gaseous NiHBr | PBE0-D3(BJ) | broken-symmetry (BS) singlet energy referenced to the triplet 49.2 kJ mol⁻¹
gaseous [WF5]2 | PBE0-D3(BJ) (remark: a ground state's spin is unsure) | broken-symmetry (BS) singlet energy referenced to the triplet 0.7 kJ mol⁻¹